Zr2CoPTe (space group P63/mmc); r²SCAN; magnetization M: 0.00 μB/atom
Np2UNa3N6 (space group C2/m); r²SCAN; formation energy: -1.17 eV per atom
MnVB (space group P-62m); r²SCAN; bare Drude plasma energy: 2.32 eV; unscreened plasma energy (minimum over polarisation directions): 2.05 eV; solar energy absorption of an opaque layer: 39 %; light transmittance τv of a 10 nm layer: 11 %; spectral extent of optical hyperbolicity: 0.00 eV; average imaginary part of the interband relative permittivity (800–2500 nm): 29
Hg2B12H12 (space group P21/c); r²SCAN; E_hull: 0.0 meV atom⁻¹; atomization energy per atom: 4.11 eV per atom; mass density: 3.24 g/cm^3; formation energy with SOC: -0.134 eV per atom